Ba5Se4S (Immm) (for T = 300 K) was studied in r2SCAN+rVV10, where its 3rd-order/2nd-order force ratio in percent for thermal displacements with classical statistics equals 20, its percentage share of four-phonon interactions in the scattering of heat-conducting phonons equals 11 and its off-diagonal contribution to lattice thermal conductivity in percent equals 4.
Within r2SCAN meta-GGA, dolomite-type CaSnB2O6 (for T = 600 K) is found to have a 3rd-order/2nd-order force ratio in percent for thermal displacements with classical statistics of 19, a percentage share of four-phonon interactions in the scattering of heat-conducting phonons of 9 and an off-diagonal contribution to lattice thermal conductivity in percent of 8.